DFT results

Calculations on RhGeO$_{4}$ in Cmmm, #65 ([010] axis strained uniaxially by -1%) with HSE06 yield a theoretical bandgap of 0.00 eV.
Calculations on Ba$_{6}$SnGeO$_{2}$ in Fm-3m, #225 with PBEsol yield a volume per atom of 30.6 Å³/atom.
With PET-OMAD-S (machine-learned potential), we obtain for Tl₂NaRhF₆ in Fm-3m (remark: without LO-TO splitting) a maximum zone-center phonon frequency (no LO-TO splitting) of 534 cm-1.
Calculations on Mg$_{3}$N$_{2}$ in P6$_{3}$/mmc, #194 ((0001)-plane biaxial strain: -2.25%) with SevenNet-0 (machine-learned potential) (remark: without LO-TO splitting) yield a maximum zone-center phonon frequency (no LO-TO splitting) of 680 cm-1.
With PBEsol, we obtain for ScInAl$_{2}$N$_{4}$ in R-3m, #166 (at 7.5 gigapascals) a volume per atom of 9.8 Å³/atom.
Calculations on In$_{2}$Ga$_{2}$S$_{5}$Se in C2, #5 ([100] axis strained uniaxially by -3%) with HSE06 yield a theoretical bandgap of 1.06 eV.
Calculations on MgZn$_{2}$Se$_{3}$ in P3m1, #156 with M06-HF yield a theoretical bandgap of 7.70 eV.
Calculations on MgScHf$_{2}$N in P4/mmm, #123 with HSE06 (remark: without LO-TO splitting) yield a maximum zone-center phonon frequency (no LO-TO splitting) of 536 cm-1.
With PBEsol, we obtain for Zn$_{2}$YSnN in P4/mmm, #123 a N(E) within ~0.2 eV of E$_{F}$ of 0.150 states/eV per atom, a Drude plasma energy ħω_p averaged over directions of 3.709 eV, an in-plane Drude plasma frequency of 4.064 eV, an ω$_{p}$ ∥ c of 2.870 eV, an orientationally averaged ρλ figure of merit of 30.36 10⁻¹⁶ Ω m² and a bulk resistivity × MFP, basal plane of 25.84 10⁻¹⁶ Ω m².
With HSE06, we obtain for VMo$_{2}$ in I4/mmm, #139 a N(E) within ~0.2 eV of E$_{F}$ of 0.381 states/eV per atom and an avg. Fermi velocity v$_{F}$ of 8.276 10⁵ m/s.
With r2SCAN, we obtain for NbHf$_{2}$SiC$_{4}$ in P3m1, #156 a N(E) within ~0.2 eV of E$_{F}$ of 0.407 states/eV per atom.
Calculations on Sr2La2NaLiS2Se4 in Amm2 with PET-OMat-S (machine-learned potential) yield an E$_{f}$ of -1.79 eV per atom.
With BEEF-vdW, we obtain for PbAu2ZnGa in P3m1 a N(E) within ~0.2 eV of E$_{F}$ of 0.448 states/eV per atom.
Calculations on CdIn2SiO6 in R3 with MACE-MPA-0 (machine-learned potential) yield a volume per atom of 11.8 Å³/atom.
Calculations on Na$_{2}$HgGeSSe$_{3}$ in Cm, #8 with r2SCAN yield an E$_{f}$ of -0.72 eV per atom.
Calculations on Be3ZnS2Se2 in R3m (-3% biaxial strain in the (0001) plane) with PET-OMAD-S (machine-learned potential) yield an E$_{strain}$ of 16.96 meV per atom and a mean in-plane normal stress in the tension-positive convention of -5.572 GPa.